| crystal | symmetry | system | method | result |
|---|---|---|---|---|
| chromium vanadium oxide CrVO4 | Pmn21 | gap: HSE06, wavelength: 193, thickness: 500 | r2SCAN+U with independent particles and HSE06's gap | polarization anisotropy of the absorption onset 0.18 eV; absorption coefficient at 193 nm 84.82 per μm; maximum theoretical power conversion efficiency (PCE) of a solar absorber layer 500 nm thick 18.7 %; high-frequency dielectric constant ε∞ in the independent-particle approximation 7.61 |
| LiCl | F-43m | - | r²SCAN | total magnetic moment per atom 0.00 Bohr magnetons per atom |